DFT results

When Ta self-diffusion along the Σ7 (321)[-111] symmetric tilt grain boundary in bcc Ta is calculated with RPBE (remark: the same calculation in r2SCAN missed its lab check; metastable, as the host can rebuild around the defect), the migration barrier of the Ta self-interstitial (along [-111]) is 0.50 eV.